First-principles data

Calculations on YTaAs (space group I4/mmm) (+2.25% biaxial strain in the (001) plane) with hybrid DFT (HSE06) yield a strain energy per atom of 16.77 meV atom⁻¹ and a mean in-plane normal stress in the tension-positive convention of 5.561 GPa.
Calculations on CdCuOS (space group P4/nmm) (-1.5% biaxial strain in the (100) plane) with optB88-vdW (remark: doubtful) yield a strain energy per atom of 1.197 meV atom⁻¹.
Calculations on TiRu2Ge (space group Fm-3m) (+5.4% shear strain between [110] and [001]) with PET-MAD-S 1.6 (machine-learned potential) yield a strain energy per atom of 13.04 meV atom⁻¹ and a τ of 5.616 GPa.
With DFT (r2SCAN), we obtain for 8H-SiC (space group P63mc, no. 186) (-1.5% uniaxial strain along [0001]) a strain energy per atom of 4.267 meV atom⁻¹ and a uniaxial stress (tension positive) of -8.793 GPa.
With r²SCAN+D4, we obtain for Lu2O2Te (space group P-3m1, no. 164) (-0.5% biaxial strain in the (10-10) plane) a strain energy per atom of 0.619 meV atom⁻¹ and a mean in-plane normal stress in the tension-positive convention of -1.129 GPa.
Calculations on zircon-type LuVO4 (+1.2% uniaxial strain along [001]) with PET-MAD-S 1.6 (machine-learned potential) yield a strain energy per atom of 1.436 meV atom⁻¹ and a uniaxial stress (tension positive) of 2.954 GPa.
With PET-OMat-S (machine-learned potential), we obtain for TaPt (space group P4/nmm, no. 129) (+3% biaxial strain in the (100) plane) a strain energy per atom of 17.32 meV atom⁻¹ and a mean in-plane normal stress in the tension-positive convention of 5.448 GPa.
Calculations on Zr2CS MAX phase (space group P63/mmc) (+1.5% biaxial strain in the (10-10) plane) with PET-OMat-S (machine-learned potential) yield a strain energy per atom of 7.358 meV atom⁻¹ and a mean in-plane normal stress in the tension-positive convention of 4.870 GPa.
With SOGGA, we obtain for CuAlSe2 (space group P42/m) (+1.5% biaxial strain in the (001) plane) a strain energy per atom of 0.964 meV atom⁻¹ and a mean in-plane normal stress in the tension-positive convention of 0.484 GPa.
Calculations on half-Heusler HfPtGe (space group F-43m, no. 216) (+3.6% uniaxial strain along [001], other dimensions held) with DFT (LDA) yield a strain energy per atom of 16.34 meV atom⁻¹ and a uniaxial stress (tension positive) of 7.723 GPa.
With SCAN, we obtain for HfPtSi (space group F-43m, no. 216) (+1% uniaxial strain along [001]) a strain energy per atom of 0.940 meV atom⁻¹ and a uniaxial stress (tension positive) of 1.709 GPa.
With PET-OMAD-S (machine-learned potential), we obtain for Al4P2AsSb (space group R3m) (+3% biaxial strain in the (0001) plane) a strain energy per atom of 17.19 meV atom⁻¹ and a mean in-plane normal stress in the tension-positive convention of 3.822 GPa.
Calculations on LiSnAs (space group R-3m, no. 166) (-1% biaxial strain in the (10-10) plane) with SOGGA yield a strain energy per atom of 1.209 meV atom⁻¹ and a mean in-plane normal stress in the tension-positive convention of -0.848 GPa.
Calculations on MoMn2Al (space group Fm-3m, no. 225) (-4.5% biaxial strain in the (001) plane) with MACE-MPA-0 (machine-learned potential) yield a strain energy per atom of 43.93 meV atom⁻¹ and a mean in-plane normal stress in the tension-positive convention of -11.00 GPa.
Calculations on Hf4SnPbAs6 (space group I-42m) (-0.8% biaxial strain in the (100) plane) with hybrid DFT (HSE06) yield a strain energy per atom of 2.218 meV atom⁻¹ and a mean in-plane normal stress in the tension-positive convention of -2.266 GPa.
Calculations on RbLiCd3O4 (space group Cm, no. 8) (-0.5% uniaxial strain along [010]) with DFT-PBEsol yield a strain energy per atom of 0.085 meV atom⁻¹ and a uniaxial stress (tension positive) of -0.350 GPa.
With DFT (r2SCAN), we obtain for SnB2TiS6 (space group R-3) (-0.5% biaxial strain in the (0001) plane) a strain energy per atom of 0.375 meV atom⁻¹ and a mean in-plane normal stress in the tension-positive convention of -0.592 GPa.
With DFT-PBEsol, we obtain for WMo2Cr (space group F-43m, no. 216) (-2.25% biaxial strain in the (001) plane, other dimensions held) a strain energy per atom of 33.69 meV atom⁻¹ and a mean in-plane normal stress in the tension-positive convention of -17.19 GPa.
Calculations on Ru4Al3In9 (space group P1) (-1.2% biaxial strain in the (001) plane) with DFT-PBEsol yield a strain energy per atom of 3.312 meV atom⁻¹ and a mean in-plane normal stress in the tension-positive convention of -2.197 GPa.
Calculations on HfO2 (space group Pca21, no. 29) (+2.4% shear strain between [100] and [010]) with PET-OMat-S (machine-learned potential) yield a strain energy per atom of 2.471 meV atom⁻¹ and a τ of 2.950 GPa.
With hybrid DFT (HSE06), we obtain for CoB (space group Pnma, no. 62) (+0.8% biaxial strain in the (001) plane) a strain energy per atom of 1.641 meV atom⁻¹ and a mean in-plane normal stress in the tension-positive convention of 4.365 GPa.
Calculations on W4S3Se5 (space group P3m1, no. 156) (+2.4% biaxial strain in the (0001) plane, other dimensions held) with PET-OMAD-S+D3(BJ) (machine-learned potential) yield a strain energy per atom of 18.16 meV atom⁻¹ and a mean in-plane normal stress in the tension-positive convention of 6.400 GPa.
Calculations on Mg2Sc2MoWO8 (space group C2/m, no. 12) (+1.5% uniaxial strain along [010]) with PET-OMat-S (machine-learned potential) (remark: not the ground state; doubtful: it relaxed to a cell whose proportions differ from the given one's by over 8%) yield a strain energy per atom of 1.520 meV atom⁻¹ and a uniaxial stress (tension positive) of 2.592 GPa.
Calculations on Ca2Sn3O8 (space group C2/m) (+2% uniaxial strain along [010], other dimensions held) with rigid-ion Morse (force field) yield a strain energy per atom of 3.971 meV atom⁻¹ and a uniaxial stress (tension positive) of 4.501 GPa.
Calculations on V2Sn (space group I4/mmm, no. 139) (+1% biaxial strain in the (100) plane) with PET-OMat-S (machine-learned potential) yield a strain energy per atom of 2.145 meV atom⁻¹ and a mean in-plane normal stress in the tension-positive convention of 2.151 GPa.
With HISS, we obtain for GeSi5C2 (space group Pmm2) (+3.6% uniaxial strain along [100], other dimensions held) a strain energy per atom of 16.81 meV atom⁻¹ and a uniaxial stress (tension positive) of 9.885 GPa.
With DFT-PBEsol, we obtain for Mg2CdZnO4 (space group P-4m2, no. 115) (+3% biaxial strain in the (001) plane) a strain energy per atom of 4.720 meV atom⁻¹ and a mean in-plane normal stress in the tension-positive convention of 1.901 GPa.
With GFN1-xTB (tight binding), we obtain for Al4P3As (space group R3m, no. 160) (-0.5% biaxial strain in the (0001) plane) a strain energy per atom of 0.502 meV atom⁻¹ and a mean in-plane normal stress in the tension-positive convention of -0.764 GPa.
Calculations on As2SSe2 (space group R-3m, no. 166) (+1.5% biaxial strain in the (0001) plane) with r²SCAN+D3(BJ) yield a strain energy per atom of 4.258 meV atom⁻¹ and a mean in-plane normal stress in the tension-positive convention of 2.023 GPa.
Calculations on Ag5Sn (space group P-62m) (-2% biaxial strain in the (0001) plane) with r²SCAN+D3(BJ) (remark: doubtful) yield a strain energy per atom of 9.359 meV atom⁻¹.
Calculations on delafossite YCuO2 (space group R-3m, no. 166) (-1% biaxial strain in the (11-20) plane) with r²SCAN+SOC yield a strain energy per atom of 2.558 meV atom⁻¹ and a mean in-plane normal stress in the tension-positive convention of -2.695 GPa.
Calculations on dhcp Pd (-0.8% uniaxial strain along [11-20]) with MACE-MPA-0 (machine-learned potential) yield a strain energy per atom of 0.408 meV atom⁻¹ and a uniaxial stress (tension positive) of -1.072 GPa.